{"compound": "KSrNbVO6(001) surface", "space_group": "Fddd, #70", "method": "r2SCAN", "remark": "perhaps lowered by a distortion", "surface energy σ [J m-2]": 0.95}
{"compound": "Mn2Fe5GaN8(301) surface", "space_group": "I-4m2, #119", "method": "r2SCAN", "surface energy σ [J m-2]": 1.54}
{"compound": "V3Fe4Ga", "space_group": "Im-3m", "system": "(321) surface", "method": "r2SCAN", "surface energy σ [J m-2]": 2.27}
{"compound": "CuAsF6 (copper(I) hexafluoroarsenate)", "space_group": "R-3, #148", "system": "(20-25) surface", "method": "r2SCAN", "remark": "perhaps lowered by a distortion", "surface energy σ [J m-2]": 0.22}